Crystal & Case & Theory & Remark & Result \\
\hline
amorphous HfO$_{2}$ with 6.7 OH per 100 Å² of surface & reaction O-H* + Mo(PhEt)2 → O-Mo(PhEt)(PhEt·H)* (Mo(PhEt)2 = bis(ethylbenzene)molybdenum), 1.19 nm² cell, gas at 10 Pa & transition-state theory on r2SCAN+rVV10 & this method missed its lab check on sticking probabilities; a lower path may exist; crowded by its periodic images; one patch of a glass that a learned potential made & Arrhenius activation energy of the reaction from the adsorbed state (250 °C) 1.50 eV; log10 of the prefactor of the reaction from the adsorbed state in s⁻¹ (250 °C) 11.9; log10 of the rate constant of the reaction from the adsorbed state in s⁻¹ (250 °C) -2.6; log10 of the reverse rate constant in s⁻¹ (250 °C) 3.3; log10 of the forward rate per site in s⁻¹, ignoring the reverse reaction (250 °C) -4.0 \\
TiN(111), with a full layer of O in the places of the next N, and H on one O in three, carrying the product of O-H* + Mo(NMe2)4 → O-Mo(NMe2)3* + HNMe2 & reaction Mo(NMe2)3* + H2 → MoH(NMe2)2* + HNMe2, 0.93 nm² cell, gas at 10 Pa & transition-state theory on r2SCAN+rVV10 & not checked against measurements; the precursor's own reaction is doubtful & log10 of the net rate per site in s⁻¹, ignoring competing reactions (150 °C) -16.7; log10 of the net rate per site in s⁻¹, ignoring competing reactions (250 °C) -13.0; log10 of the net rate per site in s⁻¹, ignoring competing reactions (350 °C) -10.4; log10 of the net rate per site in s⁻¹, ignoring competing reactions (450 °C) -8.6 \\